DFT results

Formula  System  Method  Remark  Result
ferroelectric orthorhombic HfO2  Ta-Mg pair (Ta_Hf–Mg_Hf), charge 0, spin 1/2, about C1 symmetry, nucleus: Ta with 7 O at 1.86 to 2.22 Å, part of the defect, 3.49 Å from the atom with the most spin  PBEsol on HSE06 geometries  transition-metal guests' couplings missed their lab check; this charge is never the stable one; the electron may be partly the host's own; the isotropic part lacks core polarization  axial ¹⁸¹Ta hyperfine coupling b (A∥ = a + 2b) 0.11 MHz
gas-phase reaction W(OH)Cl4 + H2O → W(OH)2Cl3 + HCl  -  r2SCAN-D4//ωB97X-D3(BJ)  the same calculation in ωB97M-V missed its lab check on transition metals' reaction enthalpies; strong spin-orbit coupling is left out  reaction enthalpy at 298 K -7.3 kJ/mol
otherwise clean Si(001)-2×1, with its top layer of Ge  reaction AsH2* → AsH* + H* (decomposition of an adsorbed fragment; the group's H moves to a surface Ge atom that is two bonds from its site, and its As atom bonds to a surface Ge atom that is two bonds from its site) at the two atoms of one dimer (Ge-AsH2 and Ge-H), 2.36 nm² cell  r2SCAN+rVV10  not checked against measurements; a bare dimer is flat rather than buckled in some state  reaction energy (to the product, at the best site found) -0.38 eV
ceria (CeO2)  Sc substituting for Ce (Sc_Ce), total spin moment of 1 μB in the 0 charge state and 0 μB in the -1 charge state  HISS  the carrier changes its orbital on the way; from an extrapolated curve; such barriers missed their lab check, and real ones can be far lower  classical capture barrier from the configuration-coordinate curves (hole capture at charge -1) 0.00 eV